Q: What does r2SCAN give for an O atom (bonded to 2 Ga and 2 Zn; 2.84 Å from the defect) at an O vacancy (charge 0; the missing O was bonded to 1 In, 1 Ga and 1 Zn; nearest metals In at 1.7 Å, Ga at 1.7 Å, Zn at 2.4 Å, Ga at 3.0 Å and Zn at 3.7 Å) in low-density a-InGaZnO4 (ρ = 4.75 g/cm³) (remark: such values missed their lab check; a learned potential made the glass)?
A: The ¹⁷O quadrupolar coupling constant C_Q is 2.96 MHz and the ηQ is 0.41.